When delafossite copper gallium oxide is calculated with the relaxation of a second structure type (r2SCAN), the ΔE<sub>g</sub> (DFT) on going to the chalcopyrite phase is -1.30 eV and the volume change on transformation to the chalcopyrite structure is 7.7 %. We ran the relaxation of a second structure type (r2SCAN) on KO<sub>2</sub>Sc [R-3m] and found that its ΔE<sub>g</sub> (DFT) on going to the chalcopyrite phase is 0.20 eV and its volume change on transformation to the chalcopyrite structure is 29.5 %.